First-principles data

gaseous SnH2(NHMe2), name: (dimethylamine)dihydridotin / ωB97M-V//ωB97X-D3(BJ) / Sn 5p share of the extra electron's orbital in the fragmented anion 100 % / root-mean-square radius of the extra electron's orbital in the fragmented anion 2.1 Å
gaseous SnCl2(OH2), name: aquadichlorotin / ωB97M-V//ωB97X-D3(BJ) / Sn 5p share of the extra electron's orbital in the fragmented anion 88 % / Cl 3p share of the extra electron's orbital in the fragmented anion 9 % / root-mean-square radius of the extra electron's orbital in the fragmented anion 2.0 Å